{"compound": "rhombohedral I1 Tc1 Th1", "space_group": "R-3m", "method": "r2SCAN+rVV10", "DOS at EF with SOC [per eV per atom]": 0.63}